Simulation summary

Calculations on a substitutional P impurity at the C site adjacent to a F interstitial defect (P_C–F_i) in 4H-SiC (space group #186) (4H polytype, charge 0, on the C site with 4 Si at 1.88 to 1.90 Å) with DFT-r2SCAN (remark: such values missed their lab check) yield an initial-state C 1s binding-energy shift from the perfect crystal (mean over 2 atoms 2.6 Å from the defect's centre, the lower in value of 2 sorts there) of -0.32 eV, an initial-state C 1s binding-energy shift from the perfect crystal (mean over 2 atoms 2.6 Å from the defect's centre, the higher in value of 2 sorts there) of -0.14 eV, an initial-state C 1s binding-energy shift from the perfect crystal (one atom 3.4 Å from the defect's centre) of -0.48 eV, an initial-state C 1s binding-energy shift from the perfect crystal (mean over 2 atoms 3.9 Å from the defect's centre) of 0.16 eV and an initial-state C 1s binding-energy shift from the perfect crystal (one atom 4.5 Å from the defect's centre) of -0.20 eV.